{"compound": "ZnFePO5", "space_group": "P-1, no. 2", "system": "neutral Fe-on-Zn antisite defect (Fe_{Zn}), 32 atoms/cell", "method": "r2SCAN", "M_tot per cell [Bohr magnetons]": 4, "highest spin magnetic moment among all atomic sites [Bohr magnetons]": 3.938}